According to rev-vdW-DF2, monoclinic AlB3N4 (No. 6) (+2% uniaxial strain along [100]) has a longest distance from Al to its first shell of neighbours of 1.968 Å and a mean transverse strain of -0.289 %.